With r2SCAN+U, we obtain for CrRhTeO6 in P42nm an energy of formation of -1.50 eV/atom.

With r2SCAN+U+rVV10, we obtain for Fe2TiCl6 in C2/m an energy of formation of -1.44 eV/atom.

With r²SCAN, we obtain for LiCuGe in P-4m2 an energy of formation of -0.22 eV/atom.

Calculations on K4AuInSn3 in Cc with GGA-PBE yield an energy of formation of -0.33 eV/atom.

Calculations on NbReSi in P-62m with r²SCAN yield an energy of formation of -0.56 eV/atom.

Calculations on NaCuSe in P4/nmm with HSE yield an energy of formation of -0.77 eV/atom.

Calculations on Rb3BiF6 in R-3 with r²SCAN yield an energy of formation of -2.82 eV/atom.

Calculations on TaMn3Al2 in I4/mmm with r²SCAN yield an energy of formation of -0.25 eV/atom.

With r2SCAN+rVV10, we obtain for Ba2As in I-42d an energy of formation of -1.13 eV/atom.

Calculations on Ru5Be3 in I4/mcm with LDA yield an energy of formation of -0.02 eV/atom.

Calculations on Ta2Cr3Fe in P63/mmc with r²SCAN yield an energy of formation of 0.04 eV/atom.

Calculations on RbAuO in Pnma with r2SCAN+rVV10 yield an energy of formation of -0.86 eV/atom.